Simulation summary

N_O defect in a-In-Ga-Zn-O with a cation ratio of In:Ga:Zn = 10:1:1, O site with d(O–Zn) = 2.03 Å and d(O–In) = 2.13, 2.16, 2.37 Å in the defect-free cell, ε_F at CBM, μ = ½E(N2) and ½E(O2) by DD-PBE0 (remark: a learned potential made the glass; not checked against measurements, and a related check on crystals missed; one site in one model) → formation energy (charge -1) 3.61 eV
dissociation of CH3CHCHC* into CH2CHCHC* and H* on the Si-terminated TiSi(210) surface (lattice parameters b < c < a) by harmonic transition-state theory on optB88-vdW//rev-vdW-DF2 (remark: the same calculation in rev-vdW-DF2 missed its lab check on barriers) → log10 of the forward rate constant in s⁻¹ (200 °C) 3.1, log10 of the forward rate constant in s⁻¹ (300 °C) 4.7, log10 of the forward rate constant in s⁻¹ (400 °C) 5.9, log10 of the backward rate constant in s⁻¹ (300 °C, per site at unit coverages) 8.1
cubic W [Im-3m], under [111] uniaxial tensile stress by r2SCAN → true tensile stress (at 15% tensile strain) 33.7 GPa, true tensile stress (at 17.5% tensile strain) 37.0 GPa, true tensile stress (at 20% tensile strain) 39.7 GPa, true tensile stress (at 22.5% tensile strain) 41.8 GPa, true tensile stress (at 25% tensile strain) 42.9 GPa, true tensile stress (at 27.5% tensile strain) 42.2 GPa
a-HfO2 with an OH site density of 6.7 sites/nm², reaction GeH4 → GeH3* + H* (with the H going to the surface's O), cell footprint 1.19 nm², gas pressure set to 10 Pa by transition-state theory on rev-vdW-DF2//r2SCAN+rVV10 (remark: this method missed its lab check on sticking probabilities; one patch of a glass that a learned potential made; other bonds change too; with estimated vibrations) → log10 of the rate constant of the reaction from the adsorbed state in s⁻¹ (250 °C) 2.6
zb-AlN:Be,Hf with Be on 4.17% and Hf on 4.17% of cation sites, zero external stress, random alloy modelled by one Al44Be2Hf2N48 SQS by PBEsol (remark: not checked against measurements) → lattice constant a 4.386 Å
Fe adatom on substrate-free graphene with a 5/7-ring tilt grain boundary of misorientation 21.8° by RPBE on r2SCAN+rVV10 geometries (remark: the same calculation in r2SCAN+rVV10 missed its lab check) → binding energy (at its deepest site, against the free atom, positive if bound) 0.61 eV, energy relative to the free atom (at the transition state for passing through) 3.13 eV, energy relative to an adatom on the pristine sheet (at its deepest site) -0.63 eV, energy relative to an adatom on the pristine sheet (at the transition state for passing through) 3.10 eV
gas-phase reaction NbCl5(OH2) → NbCl5 + H2O by a collision-limit estimate on PBE0-D3(BJ) (remark: not checked against measurements) → log10 of an upper bound on the high-pressure rate constant in s⁻¹ (200 °C) 10.1, log10 of an upper bound on the high-pressure rate constant in s⁻¹ (300 °C) 11.1, log10 of an upper bound on the high-pressure rate constant in s⁻¹ (400 °C) 11.9
gaseous Ru(allyl)I, name: (allyl)iodoruthenium by PBE0-D3(BJ)//ωB97X-D3(BJ) (remark: not checked against measurements) → vertical ionization energy 7.87 eV, adiabatic electron affinity 1.80 eV
InP, Ta substituting for In, q = +2, defect density 1×10²⁰ cm⁻³, RTA at 300 K, without phonon-carrier scattering by HSE06 (partly with r2SCAN force constants) + T-matrix and Boltzmann transport (remark: the same calculation in r2SCAN missed its lab check on dopants that give free carriers; the defect's scattering is probably a little low; from a small supercell, whose images affect the defect strongly) → phonon frequency (below which 50% of the heat is carried) 1.0 THz, phonon mean free path (below which 50% of the heat is carried) 570 nm
α-quartz SiO2, N substituting for O next to C substituting for Si, charge 0, C1 symmetry, local vibrational mode: the 3rd highest of 4, in a phonon gap by HSE06 at r2SCAN's lattice (remark: its lab check passed, but had no case like this; may lie within the host's longitudinal optical band) → harmonic wavenumber 920 cm-1
surface reaction CHCO_ads → CHC_ads + O_ads on single-crystal Ir(211) by r2SCAN+rVV10//rev-vdW-DF2 (remark: not checked against measurements) → reaction energy (each species adsorbed separately) -0.60 eV
freestanding AlN thin film with (0001) orientation and 4 cation layers derived from the wurtzite structure (P63mc), 2×2 cell, adsorbates: OH⁻ (positive face) and H⁺ (negative face), coverage 3 per 33 Å² on each face by r2SCAN+rVV10 (remark: not checked against measurements; sensitive to the arrangement of H; the k-mesh can miss a band edge) → electron affinity (from the bulk band edge, polarization's positive face) 0.83 eV, electron affinity (from the bulk band edge, polarization's negative face) -0.41 eV